DFT results

Q: What does ωB97M-V//PBE0-D3(BJ) give for the gas-phase reaction SiH2I2 → SiHI2 + H (remark: not checked against measurements)?
A: The molar enthalpy of reaction at 298 K is 365.1 kJ/mol.

Q: What does CCSD(T)//ωB97X-D3(BJ) give for the gas-phase addition of SiH2Cl2 to MoO2Br2 to form MoO(SiH2ClO)Br2Cl (remark: not checked against measurements)?
A: The enthalpy change from reactants to products at 298 K is -6.0 kJ/mol.

Q: What does r²SCAN-D4//ωB97X-D3(BJ) give for the gas-phase protolysis Cu(iPr-amd) + CH3OH → Cu(CH3O) + HiPr-amd (HiPr-amd: N,N'-diisopropylacetamidine, iPr-amd: N,N'-diisopropylacetamidinate) (remark: the same calculation in ωB97M-V missed its lab check on transition metals' reaction enthalpies)?
A: The enthalpy change from reactants to products at 298 K is 55.1 kJ/mol.

Q: What does PBE0-D3(BJ) give for the gas-phase reaction Sn(iBu)Cl3 → SnHCl3 + Me2C=CH2 (remark: not checked against measurements)?
A: The reaction enthalpy change, ΔH_rxn (298 K) is 126.3 kJ/mol and the entropy change of the reaction at 298 K and 1 bar is 161 J/(mol K).

Task: estimate the r²SCAN-D4//PBE0-D3(BJ) result for the gas-phase reaction SiI3OCH(CH2N(CH3)2)(CH3) → SiI3OC(CH2)(CH3) + HN(CH3)2 (remark: not checked against measurements).
Answer: molar enthalpy of reaction at 298 K 73.5 kJ/mol

Q: What does ωB97M(2)//PBE0-D3(BJ) give for the gas-phase reaction Ti(OtBu)4 + H2 → TiH(OtBu)3 + tBuOH (remark: not checked against measurements)?
A: The reaction enthalpy change, ΔH_rxn (298 K) is 147.4 kJ/mol.

Task: estimate the r²SCAN-D4//PBE0-D3(BJ) result for the gas-phase reaction WF6 + H2 → WHF5 + HF (remark: not checked against measurements).
Answer: reaction enthalpy change, ΔH_rxn (298 K) 171.5 kJ/mol

Task: estimate the r²SCAN-D4//PBE0-D3(BJ) result for the gas-phase reaction Al(N(CH3)2)2(MeCp) → AlH(N(CH3)2)2 + cyclo[C(CH2)CHCHCHCH] (remark: not checked against measurements).
Answer: molar enthalpy of reaction at 298 K 176.4 kJ/mol

Q: What does ωB97M-V//PBE0-D3(BJ) give for the gas-phase reaction SiH4 → SiH2 + H2 (remark: this method missed its lab check)?
A: The molar enthalpy of reaction at 298 K is 235.3 kJ/mol.

Task: estimate the PBE0-D3(BJ)//ωB97X-D3(BJ) result for the gas-phase addition of BCl3 to WOCl4 to form W(BCl2O)Cl5 (remark: not checked against measurements).
Answer: enthalpy change from reactants to products at 298 K -27.6 kJ/mol

Task: estimate the PBE0-D3(BJ) result for the gas-phase reaction Sc(Me-amd)3 → Sc(CH3NC(CH3)NCH2)(Me-amd) + HMe-amd (HMe-amd: N,N'-dimethylacetamidine, Me-amd: N,N'-dimethylacetamidinate) (remark: not checked against measurements).
Answer: molar enthalpy of reaction at 298 K 288.2 kJ/mol and ΔrS(298 K, 1 bar) 149 J/(mol K)

Q: What does PW6B95-D3(BJ)//ωB97X-D3(BJ) give for the silylation channel of the gas-phase ScBr3 + SiH2Cl2 reaction leading to Sc(SiHCl2)Br2 + HBr (remark: not checked against measurements)?
A: The enthalpy change from reactants to products at 298 K is 147.2 kJ/mol.

Task: estimate the CCSD(T)//ωB97X-D3(BJ) result for the insertion SiBr4(g) + SiCl2(g) → SiBr3SiBrCl2(g).
Answer: enthalpy change from reactants to products at 298 K -152.6 kJ/mol

Task: estimate the PBE0-D3(BJ)//ωB97X-D3(BJ) result for the bimolecular gas-phase exchange GaF3 + SiH2Cl2 → GaClF2 + SiH2ClF (remark: not checked against measurements).
Answer: enthalpy change from reactants to products at 298 K -75.6 kJ/mol

Q: What does r²SCAN-D4//ωB97X-D3(BJ) give for the gas-phase abstraction Pt(CH3)2(cod) + H → Pt(CH2)(CH3)(cod) + H2 (cod: 1,5-cyclooctadiene) (remark: the same calculation in ωB97M-V missed its lab check on transition metals' reaction enthalpies)?
A: The enthalpy change from reactants to products at 298 K is -45.0 kJ/mol.

Task: estimate the r²SCAN-D4//PBE0-D3(BJ) result for the gas-phase reaction Pt(CH3)2(CO)2 → Pt(CH3)(CO)2 + CH3 (remark: not checked against measurements).
Answer: molar enthalpy of reaction at 298 K 244.7 kJ/mol

Q: What does r²SCAN-D4//ωB97X-D3(BJ) give for the gas-phase ligand exchange IrF6 + BCl3 → IrClF5 + BCl2F (remark: not checked against measurements; strong spin-orbit coupling is left out)?
A: The enthalpy change from reactants to products at 298 K is -94.1 kJ/mol.

Task: estimate the CCSD(T)//PBE0-D3(BJ) result for the gas-phase reaction LaMe3 + NH3 → LaMe2(NH2) + CH4 (remark: not checked against measurements).
Answer: reaction enthalpy change, ΔH_rxn (298 K) -119.6 kJ/mol

Q: What does CCSD(T)//PBE0-D3(BJ) give for the gas-phase reaction PH2(NMe2) → PH + HNMe2 (remark: not checked against measurements)?
A: The reaction enthalpy change, ΔH_rxn (298 K) is 202.3 kJ/mol.

Q: What does r²SCAN-D4//ωB97X-D3(BJ) give for the bimolecular gas-phase exchange RhF6 + SiH2Cl2 → RhClF5 + SiH2ClF (remark: not checked against measurements)?
A: The enthalpy change from reactants to products at 298 K is -73.9 kJ/mol.

Task: estimate the PBE0-D3(BJ) result for the gas-phase reaction RhCl3 + H2 → RhHCl2 + HCl (remark: not checked against measurements; a ground state's spin is unsure).
Answer: reaction enthalpy change, ΔH_rxn (298 K) -32.7 kJ/mol and entropy change of the reaction at 298 K and 1 bar 34 J/(mol K)

Task: estimate the CCSD(T)//PBE0-D3(BJ) result for the gas-phase reaction AlH2(acac) → AlH(CH3C(O)CHC(CH2)O) + H2 (acac: acetylacetonate) (remark: the same calculation in ωB97M-V missed its lab check).
Answer: molar enthalpy of reaction at 298 K 101.6 kJ/mol

Q: What does CCSD(T)//PBE0-D3(BJ) give for the gas-phase reaction SiH3(tBu) → SiH4 + Me2C=CH2 (remark: not checked against measurements)?
A: The reaction enthalpy change, ΔH_rxn (298 K) is 96.6 kJ/mol.

Q: What does CCSD(T)//PBE0-D3(BJ) give for the gas-phase reaction Al(C2H5)F2 → AlF2 + C2H5 (remark: not checked against measurements)?
A: The molar enthalpy of reaction at 298 K is 330.1 kJ/mol.